Calculated properties

Compound	System	Method	Remark	Unrelaxed removal energy of neutral HfCl (all atoms fixed) [eV]
amorphous HfO2 with 6.7 OH per nm², then modified (added HCl: 0.8 per nm²)	recoil ejection of HfCl from the surface, kick along the outward normal to the group HfCl as a whole, which has 6 Hf-O bonds to the surface and whose Hf lies 3.26 Å below the highest atom, 1.19 nm² cell at 0 K	RPBE on r2SCAN geometries	not checked against measurements; a learned potential made the glass	18.47